Computed values

| Formula | Symmetry | Case | Theory | Calculated Eg [eV] |
|---|---|---|---|---|
| Al₂TeS | P4/mmm | in the Hg₂TeS lattice | revTPSS | 0.00 |
| intermetallic Fe₃PtPd₂Ni₂ | Amm2 | - | EV93 | 0.00 |
| intermetallic ZrCoNiZn | F222 | ε_biax = -3% in the (110) plane | r2SCAN meta-GGA | 0.00 |
| V2ZrCo3 | P4/mmm | - | HSE06 hybrid DFT | 0.00 |
| RbK₂Tl₃I₆ (rubidium potassium thallium iodide) | C2/m | - | DD-r2SCANH | 4.80 |
| rhombohedral BiFeO₃ | - | [0001], [112̄0] shear strain component = +5.4% | LC-ωPBE | 8.59 |
| intermetallic WCo | Pmma | - | vdW-DF3-opt1 | 0.00 |
| Cs3RbSe2 | Ibam | - | HISS+SOC | 2.85 |